First-principles data

Compound; Space group; Method; Mass per unit volume [g/cm^3]; Cohesive energy (E_coh) [eV atom⁻¹]; Density of states at the Fermi level [per eV per atom]
Lu2Ru3Si; R-3m; r2SCAN; 11.26; 5.95; 0.653